{"formula": "Rb2SnO2", "sg": "P-1", "xc": "HSE06", "calculated Eg^dir [eV]": 2.26}